Calculated properties

[transition-state theory on rev-vdW-DF2//r2SCAN+rVV10] amorphous HfO2 with 6.7×10¹⁴ OH/cm², reaction C4H11O3Si* + H2O → Si(nBu)(OH)3 + OH* at a full inhibitor layer of butyltrihydroxysilane (bound by Si(nBu)(OH)3 + OH* → SiC4H11O3* + H2O; 4.2 per nm²), surface cell area 1.19 nm², p = 10 Pa (remark: r2SCAN+rVV10 missed its lab check on layers' densities and losses; a higher saddle may lie on the way; a lower path may exist; one patch of a glass that a learned potential made; the reference surface relaxed to a lower form): kB T² d ln k/dT for the reaction from the adsorbed state at 250 °C = 0.93 eV, log k (base 10, k in s⁻¹) for the surface reaction from the adsorbed state at 250 °C = 3.3, log10 of the reverse rate constant in s⁻¹ at 250 °C = 9.5, log10 of the fraction of impinging molecules that react at 250 °C = -6.4